Calculations on orthorhombic Mn4Fe2AlGa in Pmmm with LDA (VWN) (remark: doubtful: the average over energy may be far from the value at the Fermi level itself, and can even change the other way) yield a density of states within about 0.2 eV of the Fermi energy of 0.846 states/eV per atom.

With PBEsol+SOC, we obtain for hexagonal TlBi2 in P6/mmm a density of states within about 0.2 eV of the Fermi energy of 0.484 states/eV per atom and an average band velocity magnitude at EF of 8.951 10⁵ m/s.

Calculations on orthorhombic Ti3Nb3Ge4 in Amm2 ((001) biaxial strain, ε∥ = +2%, ε⊥ = 0) with DFT-r2SCAN yield a density of states within about 0.2 eV of the Fermi energy of 0.371 states/eV per atom, a strain energy of 13.70 meV per atom and a mean in-plane stress σ∥ (positive = tensile) of 6.709 GPa.

Calculations on cubic Sc3Sn in Pm-3m with SCAN yield a density of states within about 0.2 eV of the Fermi energy of 2.034 states/eV per atom and an average band velocity magnitude at EF of 1.887 10⁵ m/s.